## gallium zinc oxide (amorphous, 1 Ga per 2 Zn), Ga atom (neighbours O at 1.85, 1.90 and 1.92 Å; nearest metal Zn at 2.87 Å; 1.64 Å from the defect) with the most spin in its sphere at an O vacancy (charge +1; the missing O was bonded to 1 Ga and 2 Zn; nearest metals Ga at 1.6 Å, Zn at 1.9 Å, Zn at 2.1 Å, Ga at 2.9 Å and Zn at 3.4 Å)
LAK on r2SCAN geometries results
remark: not checked against measurements; a learned potential made the glass; the isotropic part lacks core polarization; this form is never the stable one in HSE06
⁶⁹Ga isotropic hyperfine coupling constant: 2591 MHz
⁶⁹Ga principal hyperfine coupling (smallest in magnitude): 2511 MHz
intermediate-magnitude principal value of the ⁶⁹Ga hyperfine tensor: 2513 MHz
largest-magnitude principal value of the ⁶⁹Ga hyperfine tensor: 2750 MHz